crystal, case, method, ⟨Ir–C⟩ [Å], intermolecular d_min(C···H) [Å], shortest intermolecular H···H distance [Å], shortest intermolecular C···C distance [Å], intermolecular d_min(Ir···C) [Å]
solid Ir(C8H8)(C5H5) (C8H8 has SMILES C1=CC=CC=CC=C1), "molecular crystal, SG P21/c, 4 f.u./primitive cell, hypothetical packing modeled on the Co analog", rev-vdW-DF2, 2.200, 2.60, 2.13, 3.50, 4.07